Simulation summary

| compound | symmetry | theory | formation enthalpy [eV atom⁻¹] | observed |
|---|---|---|---|---|
| BaSe2 | C2/c | r²SCAN+rVV10 | -1.6 | - |
| Cs3CrMn2As3 | Cmme | DFT (r2SCAN) | -0.6 | - |
| TaNbO4I2 | Pm | DFT (r2SCAN) | -2.3 | - |
| Sc4TiNi2Si | I4/mcm | DFT (PBE) | -0.5 | - |
| CsMoCl4 | Cmcm | r²SCAN+U+rVV10 | -1.6 | - |
| SrEu(CO3)2 | R3m | r²SCAN+rVV10 | -2.4 | - |
| Rb6NaO2I | Fm-3m | r²SCAN+rVV10 | -1.0 | - |
| SrSnS2 | P4_12_12 | r²SCAN+rVV10 | -1.5 | - |
| BiMnVO5 | P-1 | r²SCAN+U | -2.1 | - |
| R-Nb2O5 | C2/m | DFT (r2SCAN) | -2.9 | Nb2O5 (high-temperature form, P2/m): formation enthalpy = -454 kcal/mol (298 K) |
| CeMgSi2Te6 | R3 | DFT (r2SCAN) | -0.7 | - |
| Na2B3O | I4/mmm | r²SCAN+rVV10 | -0.9 | - |
| TlMn2Cl6 | Pc | DFT (r2SCAN) | -1.4 | - |
| BaHfF6 | R-3 | DFT (r2SCAN) | -4.2 | - |
| Fe2(OH)F5 | C2 | r²SCAN+U | -2.3 | - |
| Nb3Mo3AlSn | R3 | DFT (r2SCAN) | -0.2 | - |